gas-phase dissociation Ir(acac)(CO)⁻ → Ir(CO)⁻ + acac, acac: acetylacetonato
functional: ωB97M-V//ωB97X-D3(BJ)
remark: not checked against measurements
dissociation energy at 0 K: 4.19 eV

gas-phase dissociation BH(OiPr)⁺ → B(OiPr) + H⁺
functional: ωB97M-V//ωB97X-D3(BJ)
remark: not checked against measurements
dissociation energy at 0 K: 9.82 eV

unimolecular decomposition of the free InCl(PH<sub>3</sub>) cation to Cl + In(PH<sub>3</sub>)⁺
functional: ωB97M-V//ωB97X-D3(BJ)
remark: not checked against measurements
dissociation energy at 0 K: 1.40 eV

SeOBr⁻(g) → SeBr⁻(g) + O(g)
functional: ωB97M-V//ωB97X-D3(BJ)
remark: not checked against measurements; a ground state's spin is unsure
dissociation energy at 0 K: 3.60 eV

the gas-phase dissociation ZnEtI⁺ → ZnEt⁺ + I
functional: ωB97M-V//ωB97X-D3(BJ)
remark: not checked against measurements
dissociation energy at 0 K: 1.24 eV

gas-phase dissociation SiMe(NH2)⁺ → SiMe⁺ + NH2
functional: ωB97M-V//ωB97X-D3(BJ)
remark: not checked against measurements
dissociation energy at 0 K: 3.44 eV

unimolecular decomposition of the free FeI(CO)<sub>3</sub> cation to I + Fe(CO)<sub>3</sub>⁺
functional: ωB97M-V//ωB97X-D3(BJ)
remark: not checked against measurements; far from the other functionals; a ground state's spin is unsure
dissociation energy at 0 K: 1.59 eV

gas-phase dissociation Hf(CH2SiMe3)Cl3⁺ (rearranged) → HfCl3 + CH2SiMe3⁺ (rearranged)
functional: ωB97M-V//ωB97X-D3(BJ)
remark: not checked against measurements
dissociation energy at 0 K: 0.93 eV

gas-phase dissociation Ti(MeCp)Br3⁺ → Ti(MeCp)Br2⁺ + Br
functional: ωB97M-V//ωB97X-D3(BJ)
remark: not checked against measurements
dissociation energy at 0 K: 1.49 eV

gas-phase dissociation SiH2(C2H4)⁻ (rearranged) → SiH2⁻ + C2H4
functional: ωB97M-V//ωB97X-D3(BJ)
remark: not checked against measurements; the ion is at best metastable
dissociation energy at 0 K: 0.37 eV

gas-phase dissociation ScCl3(OMe2)⁺ → ScCl2(OMe2) + Cl⁺
functional: ωB97M-V//ωB97X-D3(BJ)
remark: not checked against measurements
dissociation energy at 0 K: 8.19 eV

gas-phase dissociation SiCl3(OiPr)⁺ → SiCl2(OiPr)⁺ + Cl
functional: ωB97M-V//ωB97X-D3(BJ)
remark: not checked against measurements
dissociation energy at 0 K: 1.75 eV

C<sub>5</sub>F<sub>10</sub>O⁻(g) → CF<sub>3</sub>C(O)C(CF<sub>3</sub>)<sub>2</sub>⁻(g) + F(g), parent molecule: perfluoro(3-methyl-2-butanone)
functional: ωB97M-V//ωB97X-D3(BJ)
remark: not checked against measurements
dissociation energy at 0 K: 1.87 eV

the gas-phase dissociation Si(O)H⁺ (rearranged) → SiH + O⁺
functional: ωB97M-V//ωB97X-D3(BJ)
remark: not checked against measurements
dissociation energy at 0 K: 13.75 eV

the gas-phase dissociation Ir(OMe)⁺ → Ir⁺ + OCH3
functional: ωB97M-V//ωB97X-D3(BJ)
remark: not checked against measurements; a ground state's spin is unsure
dissociation energy at 0 K: 3.39 eV

gas-phase dissociation CoCp(NH3)⁻ (in loosely held pieces) → Co(NH3)⁻ (as loosely held pieces) + Cp
functional: ωB97M-V//ωB97X-D3(BJ)
remark: not checked against measurements; a structure keeps a stray imaginary mode; the ion is at best metastable; a dipole-bound anion wouldn't show in this basis
dissociation energy at 0 K: 2.64 eV